Task: estimate the PBEsol result for CaLa3In2 (P4/mmm).
Answer: magnetization M 0.00 μB/atom

Q: What does r²SCAN+rVV10 give for Sr2NbO4 (I4/mmm)?
A: The cell volume per atom is 14.5 Å3/atom.